* CuIn4 (space group Ccce, No. 68), (110) face, 11.0 Å film: DFT-PBEsol average nearest-neighbor distance 2.661 Å, separation of the film's two opposite outermost atomic planes 9.830 Å, minimum distance between any two atoms 2.615 Å
* NaGa4 (space group I4/mmm, No. 139), Zr_{Na} center, 1 in 5: PET-MAD-S 1.6 (machine-learned potential) substitutional energy 0.3 eV
* Mg4I5Br3 (space group Cm, No. 8), two-dimensional (2D) nanosheet, 2 layers: MACE-MPA-0+D3(BJ) (machine-learned potential) energy of cleavage 0.2 J m⁻²
* alpha-quartz SiO2 (space group P3121): DFT-PBE E_form -2.8 eV/atom [experiment: formation enthalpy -910.94 kJ/mol (alpha, 298 K)]
* HfMoAs2 (space group Imm2, No. 44), Sb_{As} center (next to 2 Hf and 4 Mo), 1 in 18: DFT-r2SCAN (remark: doubtful: it includes the strain energy of another functional's geometry) substitutional energy 1.1 eV
* Ga5AlP5As (space group Pm): DFT (LDA) calculated largest Eg near the Fermi energy 1.259 eV, calculated E_LUMO − E_HOMO 1.259 eV
* SeS2 (space group C2, No. 5): PBE+D3(BJ) mean nearest-neighbour (NN) distance of sulfur for a coordination number of 2 2.173 Å
* Sc2Se3 (space group Pnma, No. 62), (010) face, 5.7 Å film: SevenNet-l3i5 (machine-learned potential) surface formation energy 0.5 J m⁻²
* rock-salt ZrN, (110) face, 9.8 Å film: DFT-PBE average DOS within approximately ±0.2 eV of the Fermi level 0.374 states/eV per atom
* Li2SnN2 (space group P-3m1, No. 164), (10-11) face, 7.5 Å film: HSE06@PBE calculated electronic band gap 1.9 eV
* Co3NiSi8 (space group Pm-3m), Cu substituting for Ni, 1 in 4: DFT-r2SCAN (remark: doubtful: it includes the strain energy of another functional's geometry) substitutional energy 1.4 eV
* GaAlN2 (space group P3m1, No. 156), (11-20) face, 7.9 Å film: DFT-PBEsol surface formation energy 2.1 J m⁻²